First-principles data

| compound | case | theory | remark | free energy rise between the two structures that determine the ωB97M-V barrier (25 °C) [kJ/mol] |
|---|---|---|---|---|
| breaking of the Si-O bond in a cluster model of SiO2, Si(OH)3-OSi(OH)3, on reaction with HF in the aqueous phase | 3 added explicit waters, c(etchant) = 1 mol/L, along the associative path | B3LYP-D4/C-PCM | this method missed its lab check | 49.3 |